Hf3Se10Ta2 in C2/m, monoclinic
functional: r2SCAN+D3(BJ)
unit cell dimension a: 31.55 angstrom
b: 3.636 angstrom
lattice parameter c: 6.223 angstrom
mass per unit volume: 7.849 g/cm3
mean nearest-neighbour distance: 2.621 angstrom
conventional-cell β: 90.28 °

Br6HgRbSc in P312, trigonal, (11-20) surface, 7.1 Å thick film
functional: HSE06 hybrid DFT
CBM depth below vacuum: 3.98 eV

C5MoTa2Zr2 in Imm2, orthorhombic, (010) surface, 9.0 Å thick film
functional: HSE06 hybrid DFT
E_vac − EF: 3.41 eV

Cd5STeSe3 in Pm
functional: HSE06 hybrid DFT
calculated bandgap: 1.15 eV

C2N2NbTi3 in Pm, monoclinic
functional: r2SCAN+SOC
mean density of states in a window of roughly ±0.4 eV centred on EF: 0.348 states/eV per atom

CN4VW4 in P3m1, trigonal
functional: LAK
mean density of states in a window of roughly ±0.4 eV centred on EF: 0.397 states/eV per atom

Ag2CdGeSeTe3 in Cm, monoclinic, (010) surface, 13.3 Å thick film
functional: DFT (PBEsol)
calculated lowest direct bandgap: 0.521 eV

AlLa in Cmcm, orthorhombic
functional: DFT-LDA
remark: doubtful: it includes the strain energy of another functional's geometry
ΔHf: -0.40 eV atom⁻¹

Ag2Al4Ni in I4mm, tetragonal, (100) surface, 7.1 Å thick film
functional: HSEsol
remark: doubtful: it includes the strain energy of another functional's geometry
surface energy per unit area: 1.25 J m⁻²

Ca3Sc2HfAs6 in C2/m, (010) surface, 11.8 Å film
functional: DFT (PBEsol)
CBM depth below vacuum: 3.77 eV

Li2SnF6 in P42/mnm, (001) surface, 4.6 Å film
functional: DFT (PBEsol)
calculated lowest direct bandgap: 5.615 eV

ordered In0.5Ga0.5P in P3m1, trigonal
functional: r2SCAN meta-GGA
unit cell dimension a: 4.000 angstrom
lattice parameter c: 6.621 angstrom

LaIr2Al2 in P4/nmm, (100) surface, 6.4 Å film
functional: MS-B86bl
remark: doubtful: it includes the strain energy of another functional's geometry
surface energy per unit area: 1.62 J m⁻²

CaGe2P2 in R-3m, rhombohedral
functional: rVV10
min. optical phonon freq. at Γ (imag. as negative): 73.36 1/cm

Al3Ga2P3Sb2 in Imm2, orthorhombic
functional: r2SCAN+SOC
remark: doubtful
me*: 0.38 m₀

Bi3La4SbY4 in I4mm, tetragonal
functional: SevenNet-l3i5 (machine-learned potential)
V/N: 32.1 Å³ per atom

ordered Mg0.8Zn0.2Ag in P4/mmm, tetragonal, (110) surface, 6.9 Å thick film
functional: r2SCAN+SOC
mean density of states in a window of roughly ±0.2 eV centred on EF: 0.322 states/eV per atom

GeNi3Te2 in P63/mmc, hexagonal, free-standing 2D crystal, 1-layer-thick film
functional: HSE06+D3(BJ)
E_vac − EF: 4.53 eV

Ir4Mo5Pt2W in Pmm2, orthorhombic
functional: HSE12s
mean density of states in a window of roughly ±0.4 eV centred on EF: 0.517 states/eV per atom

AlPdRhZr in I-4m2, tetragonal
functional: r2SCAN-L
remark: doubtful: it includes the strain energy of another functional's geometry
ΔHf: -0.82 eV atom⁻¹

CdCo8Si6Zn in R3, rhombohedral
functional: PET-OMat-S (machine-learned potential)
V/N: 11.7 Å³ per atom

AgF4Pd in C2/m, monoclinic, (100) surface, 14.3 Å thick film
functional: r2SCAN meta-GGA
remark: doubtful: it includes the strain energy of another functional's geometry
surface energy per unit area: 0.20 J m⁻²

ordered Si0.5Ge0.4Sn0.1 in Cm, monoclinic, neutral vacant Ge site (Va(Ge)) (next to 1 Ge, 2 Si and 1 Sn), supercell size: 30 atoms, reference: pure elements
functional: r2SCAN meta-GGA
energy of formation: 2.22 eV

Ba4BiI5 in Immm, orthorhombic, (100) surface, 10.3 Å thick film
functional: r2SCAN meta-GGA
ionisation energy: 3.27 eV

AsB4PSb2 in R3m, rhombohedral, (11-20) surface, 7.0 Å thick film
functional: r2SCAN meta-GGA
ionisation energy: 5.25 eV

CaIn4MgNi2 in Amm2, orthorhombic, Cd-for-Ca substitution (Cd(Ca)), 1 of 4 replaced
functional: PET-MAD-S 1.6 (machine-learned potential)
substitutional energy: 1.49 eV

Sc2NiIn2Sn4 in Cmmm, (100) surface, 6.3 Å film
functional: HISS
remark: doubtful: it includes the strain energy of another functional's geometry
surface energy per unit area: 1.01 J m⁻²

ordered Hf0.25Zr1.75N in P3m1, trigonal
functional: PET-OMAD-S (machine-learned potential)
G_VRH: 75.24 GPa
Young's modulus E in the Hill approximation: 192.5 GPa
highest Γ-point phonon frequency of the simulation cell: 521.3 1/cm
ΔH_mix relative to Hf2N (P-3m1) and Zr2N (P-3m1): -1.372 meV atom⁻¹
ν (Hill average): 0.280
polycrystalline longitudinal elastic wave velocity vl: 5.675 km/s

As5GaIn7Sb3 in R3m, rhombohedral
functional: DFT (PBEsol)
remark: doubtful: it relaxed to a cell whose proportions differ from the given one's by over 8%
calculated electronic gap between occupied and empty levels: 0.000 eV

La14InAl in P4/mmm, neutral In interstitial, 32-atom cell, from the pure elements
functional: vdW-DF-cx
remark: doubtful: it includes the strain energy of another functional's geometry
energy of formation: 0.38 eV

CrMoV2 in Fm-3m, cubic, Hf-for-Mo substitution (Hf(Mo)), 1 of 8 replaced
functional: r2SCAN meta-GGA
substitutional energy: 1.32 eV

N5Ta4V in P-6m2, hexagonal, neutral O at an interstitial site (O(i)), supercell size: 40 atoms, reference: pure elements
functional: r2SCAN+D3(BJ)
energy of formation: 4.88 eV